Calculated properties

| Crystal | Symmetry | System | Theory | Remark | Result |
|---|---|---|---|---|---|
| monoclinic HfZrO₄ | Pc | defect pair of O-site C and Hf-site Mg, polar orthorhombic phase, Hf and Zr in alternate (001) planes, charge +2, at a 3-fold site of O, C1 symmetry, local vibrational mode: the 3rd highest of 3 | RPBE at r2SCAN's lattice | its lab check passed, but had no case like this; may lie within the host's longitudinal optical band | harmonic wavenumber 788 cm-1 |
| hydroxylated MgO(111), with 13.1 bridging OH per nm² | - | band of the bend of OH bonded to Hf and three Mg (the higher in wavenumber of 2 such; one mode per cell) at the reacting site after the step O-H* + HfCl4 → O-HfCl3* + HCl, 0.9 nm² cell | DFT-PBEsol | such values missed their lab check in r2SCAN+rVV10; the product may have lower forms | harmonic wavenumber 845 cm-1 |
| amorphous SiO2 with 4.1 OH per nm² | - | band of the bend of OH bonded to Si (the highest in wavenumber of 3 such; one mode per cell) at the reacting site before the step O-H* + Si(nPr)(OMe)3 → O-Si(nPr)(OMe)2* + MeOH, 1.5 nm² cell | rev-vdW-DF2 | such values missed their lab check in r2SCAN+rVV10; one small patch, and a learned potential made the glass | harmonic wavenumber 1121 cm-1 |
| monoclinic HfO₂ | P2₁/c | defect pair of O-site C and interstitial H, charge +3, at a 3-fold site of O, C1 symmetry, local vibrational mode: the 3rd highest of 5, a bend or wag of H across its bond to C | HSE06 at r2SCAN's lattice | - | harmonic wavenumber 1180 cm-1 |
| β-Si₃N₄ | - | defect pair of Si-site Ti and interstitial H, charge +1, C1 symmetry, local vibrational mode: the 3rd highest of 4, a bend or wag of H across its bond to N | RPBE at r2SCAN's lattice | - | harmonic wavenumber 1186 cm-1 |
| otherwise hydrogen-saturated 2×1 silicon (001) surface | - | band of the Si-H stretch of SiH bonded to Cl and two Si (one mode per cell) at the reacting site before the step Cl* + H* → HCl(g) (with one atom from each of two neighbouring top atoms that aren't dimerised (SiH-Cl and SiH-H); each site atom also has an outer H), cell area 2.4 nm² | rev-vdW-DF2 | - | harmonic wavenumber 2087 cm-1 |
| 4H-SiC | P6₃mc | defect pair of Si-site B and the C self-interstitial, 4H polytype, charge 0, Cs symmetry, local vibrational mode: the 3rd highest of 5 | PBEsol at r2SCAN's lattice | - | harmonic wavenumber 1083 cm-1 |
| monoclinic InGaZnO₄ | P2/m | defect pair of Zn-site Mg and interstitial H, Ga and Zn ordered in rows, charge +1, C1 symmetry, local vibrational mode: the 3rd highest of 3, a bend or wag of H across its bond to O | HSE06 at r2SCAN's lattice | may lie within the host's longitudinal optical band | harmonic wavenumber 701 cm-1 |
| zinc-blende SiGe | F-43m | interstitial C, an ordered alloy, charge -1, Cs symmetry, local vibrational mode: the 2nd highest of 3, mainly a stretch of Ge-C | PBEsol at r2SCAN's lattice | - | harmonic wavenumber (64-site cell, one k-point) 698 cm-1 |
| cubic Y2O3 | Ia-3 | Al on Y's site next to a vacancy of Y, charge -3, C1 symmetry, local vibrational mode: the highest of 2 found about its light atoms, mainly a stretch of O-Al | PBEsol at r2SCAN's lattice | its lab check passed, but had no case like this | harmonic wavenumber 719 cm-1 |
| α-Al₂O₃ | R-3c | defect pair of O-site C and interstitial H, charge -1, C1 symmetry, local vibrational mode: the 2nd highest of 4, a bend or wag of H across its bond to C | PBEsol at r2SCAN's lattice | - | harmonic wavenumber 1144 cm-1 |
| baddeleyite (ZrO₂) | - | defect pair of interstitial H and interstitial H, charge 0, C1 symmetry, local vibrational mode: the 3rd highest of 4, a rattling of H2 mixed with its rotation, which is far from harmonic | RPBE at r2SCAN's lattice | - | harmonic wavenumber 1040 cm-1 |